| Compound | Symmetry | Case | Functional | Result |
|---|---|---|---|---|
| Al3B5N8 | Pmm2 | at 3 GPa | rev-vdW-DF2 | maximum first-shell B–neighbour separation r_max 1.601 Å; dilatation ΔV/V -6.535 % |
| B₇InP₈ | Pmm2 | at 6 GPa | r2SCAN+D3(BJ) | maximum first-shell B–neighbour separation r_max 1.929 Å; dilatation ΔV/V -12.59 % |
| B₂CoNi₃ | C2 | -2.4% (100) biaxial strain | GGA-PBE | maximum first-shell B–neighbour separation r_max 2.167 Å; out-of-plane strain normal to (100) 2.620 % |
| m-B₃Ni₄ | - | -1.5% (100) biaxial strain | GGA-PBE | maximum first-shell B–neighbour separation r_max 2.148 Å; out-of-plane strain normal to (100) 1.143 % |
| AlB3N4 | Imm2 | at 0.5 GPa | PBE+D3(BJ) | maximum first-shell B–neighbour separation r_max 1.571 Å; dilatation ΔV/V -1.581 % |
| ordered Hf₀.₅Ti₀.₅B | Pmc2₁ | +1% axial strain in the [100] direction | GGA-PBEsol | maximum first-shell B–neighbour separation r_max 1.851 Å; average lateral strain -0.161 % |
| B₂CoMnPt₂ | Cm | +2.4% (001) biaxial strain | GGA-PBEsol | maximum first-shell B–neighbour separation r_max 1.948 Å; out-of-plane strain normal to (001) -3.134 % |
| FeNiB2 | Amm2 | -1.2% uniaxial strain along [010] | DFT-LDA | maximum first-shell B–neighbour separation r_max 2.104 Å; average lateral strain 0.404 % |
| B₂CoMn | Pmn2₁ | -2.4% axial strain in the [001] direction | GGA-PBE | maximum first-shell B–neighbour separation r_max 1.821 Å; average lateral strain 0.742 % |
| AlBNP | Cm | +1% uniaxial strain along [001] | r²SCAN | maximum first-shell B–neighbour separation r_max 1.982 Å; average lateral strain -0.277 % |
| AlB₂Mn₂ MAB phase | Cmmm | -1.6% axial strain in the [100] direction | GGA-PBE | maximum first-shell B–neighbour separation r_max 1.736 Å; average lateral strain 0.630 % |
| B₃O₆Y | Ibam | +2.4% (100) biaxial strain | r²SCAN | maximum first-shell B–neighbour separation r_max 1.470 Å; out-of-plane strain normal to (100) -1.567 % |